{"compound": "gaseous PtF(acac)", "system": "name: (acetylacetonato)fluoroplatinum", "method": "ωB97M-V//ωB97X-D3(BJ)", "Pt 5d weight in the excess-electron MO of the relaxed anion [%]": 48, "Pt 6s weight in the excess-electron MO of the relaxed anion [%]": 27, "O 2p weight in the excess-electron MO of the relaxed anion [%]": 14, "RMS radius of the excess-electron orbital in the relaxed anion [Å]": 1.7}